DFT results

HSE06+rVV10 on r2SCAN+rVV10 geometries gives a single Co atom on free-standing graphene with a one-ring six-atom hole (remark: the same calculation in r2SCAN+rVV10 missed its lab check) a depth of the deepest binding site below the free-atom energy (positive if bound) of 5.54 eV and an energy relative to an adatom on the pristine sheet at its deepest site of -5.27 eV.
rev-vdW-DF2 on r2SCAN+rVV10 geometries gives single Zn atom on free-standing monolayer 1H-MoSe₂ with a V_MoSe3 vacancy complex (one Mo and three neighbouring Se, cut from the upper face) (remark: the same calculation in r2SCAN+rVV10 missed its lab check) a depth of the deepest binding site below the free-atom energy (positive if bound) of 1.33 eV, a saddle-point energy for passing through, measured from the free-atom limit of -1.12 eV, an energy relative to an adatom on the pristine sheet at its deepest site of -1.18 eV and an energy change from an adatom on the pristine sheet to the transition state for crossing the sheet of -0.97 eV.
RPBE on r2SCAN+rVV10 geometries predicts that single Ta atom on freestanding pristine monolayer MoSe₂ in the 1H phase (remark: the same calculation in r2SCAN+rVV10 missed its lab check; a lower state that displaces an atom of the sheet isn't counted) has a depth of the deepest binding site below the free-atom energy (positive if bound) of 2.95 eV.
r2SCAN meta-GGA predicts that the Ti_Al–F_Al pair (with F off-center) in cubic aluminum (#225) (108-site supercell) (remark: this method missed its lab check on indium's pairs in Cu and Ag; may include binding to the vacancy beside F; the interaction reaches far, so further shells and periodic images may matter; may not be converged with the k-mesh) has a binding energy of the lowest-energy configuration found (positive = attractive) of 0.100 eV.
HSE06+rVV10 on r2SCAN+rVV10 geometries gives one cobalt atom on an unsupported 1T-HfSe₂ monolayer with two selenium vacancies, one on each side, at the closest possible distance (remark: the same calculation in r2SCAN+rVV10 missed its lab check; may not be converged; the empty opening is metastable) a depth of the deepest binding site below the free-atom energy (positive if bound) of 3.61 eV, a saddle-point energy for passing through, measured from the free-atom limit of -2.54 eV, an energy relative to an adatom on the pristine sheet at its deepest site of -0.97 eV and an energy change from an adatom on the pristine sheet to the transition state for crossing the sheet of 0.10 eV.
HSE06+rVV10 on r2SCAN+rVV10 geometries gives one Rh atom on a free-standing trigonal-prismatic (1H) WS₂ monolayer lacking one S atom in the upper face and the S atom directly beneath it (remark: the same calculation in r2SCAN+rVV10 missed its lab check) a depth of the deepest binding site below the free-atom energy (positive if bound) of 4.41 eV, a saddle-point energy for passing through, measured from the free-atom limit of -0.98 eV, an energy relative to an adatom on the pristine sheet at its deepest site of -2.03 eV and an energy change from an adatom on the pristine sheet to the transition state for crossing the sheet of 1.40 eV.
r2SCAN+rVV10 predicts that one O atom on free-standing monolayer h-BN with a single N vacancy (the relaxed defect's two sides differ, and one is called the upper) (remark: barely checked against measurements) has an E(host) + E(free atom) − E(host + atom) at the lowest-energy site of 9.36 eV, an energy relative to ½ O2 (at its deepest site) of -6.56 eV and an energy relative to an adatom on the pristine sheet (at its deepest site) of -7.82 eV.
HSE06+rVV10 on r2SCAN+rVV10 geometries gives one W atom on free-standing monolayer 1T-PtSe2 with one Se vacancy in the upper face (remark: the same calculation in r2SCAN+rVV10 missed its lab check; a lower state that displaces an atom of the sheet isn't counted) a depth of the deepest binding site below the free-atom energy (positive if bound) of 5.69 eV.
HSE06+rVV10 on r2SCAN+rVV10 geometries gives one Au atom on free-standing monolayer 1H-WSe2 with one Se vacancy in the upper face (remark: the same calculation in r2SCAN+rVV10 missed its lab check) a depth of the deepest binding site below the free-atom energy (positive if bound) of 3.17 eV, a saddle-point energy for passing through, measured from the free-atom limit of 2.73 eV, an energy relative to an adatom on the pristine sheet at its deepest site of -2.36 eV and an energy change from an adatom on the pristine sheet to the transition state for crossing the sheet of 3.53 eV.
PBEsol on rescaled r2SCAN geometries gives the Ru-F pair (Ru on Cu's site and F on Cu's site) in Cu (Fm-3m) (108-site supercell, 4.05 Å apart, on lattice sites 3.57 Å apart, sharing no host neighbours) (remark: the same calculation in r2SCAN missed its lab check on indium's pairs in Cu and Ag) a binding energy (positive for attraction) of -0.001 eV.
RPBE on r2SCAN+rVV10 geometries gives one Ni atom on free-standing monolayer h-BN with a four-atom hole (one B and its three neighbours) (remark: the same calculation in r2SCAN+rVV10 missed its lab check) a depth of the deepest binding site below the free-atom energy (positive if bound) of 3.17 eV and an energy relative to an adatom on the pristine sheet at its deepest site of -2.74 eV.
HSE06+rVV10 on r2SCAN+rVV10 geometries predicts that one In atom on free-standing monolayer 1T-SnS2 with one S vacancy in the upper face (remark: the same calculation in r2SCAN+rVV10 missed its lab check) has a depth of the deepest binding site below the free-atom energy (positive if bound) of 2.61 eV, a saddle-point energy for passing through, measured from the free-atom limit of -0.62 eV, an energy relative to an adatom on the pristine sheet at its deepest site of -0.39 eV and an energy change from an adatom on the pristine sheet to the transition state for crossing the sheet of 1.61 eV.
HSE06-D3(BJ) on r2SCAN+rVV10 geometries predicts that one sulfur atom on defect-free free-standing hexagonal bilayer SiO₂ (remark: barely checked against measurements) has an E(host) + E(free atom) − E(host + atom) at the lowest-energy site of 0.12 eV.
RPBE on r2SCAN+rVV10 geometries predicts that one Mg atom on free-standing monolayer 1T-ZrS2 with two S vacancies, one in each face and as close as they can be (remark: the same calculation in r2SCAN+rVV10 missed its lab check; the empty opening is metastable) has a depth of the deepest binding site below the free-atom energy (positive if bound) of 1.21 eV, a saddle-point energy for passing through, measured from the free-atom limit of 0.33 eV, an energy relative to an adatom on the pristine sheet at its deepest site of 0.25 eV and an energy change from an adatom on the pristine sheet to the transition state for crossing the sheet of 1.79 eV.
r2SCAN+rVV10 gives one Sr atom on free-standing graphene with a six-atom hole (one ring) (remark: this method missed its lab check) a depth of the deepest binding site below the free-atom energy (positive if bound) of 6.49 eV, a most favourable site energy per Sr atom relative to bulk Sr of -4.51 eV and an energy relative to an adatom on the pristine sheet at its deepest site of -5.24 eV.
r2SCAN+rVV10 gives single In adatom on suspended monolayer 1H (trigonal prismatic) MoS₂ with one Mo site occupied by Re (remark: this method missed its lab check) a depth of the deepest binding site below the free-atom energy (positive if bound) of 1.67 eV, a saddle-point energy for passing through, measured from the free-atom limit of 4.20 eV, a most favourable site energy per In atom relative to bulk In of 0.97 eV, an ETS for penetration vs. bulk In of 6.84 eV, an energy relative to an adatom on the pristine sheet at its deepest site of -0.27 eV and an energy change from an adatom on the pristine sheet to the transition state for crossing the sheet of 5.60 eV.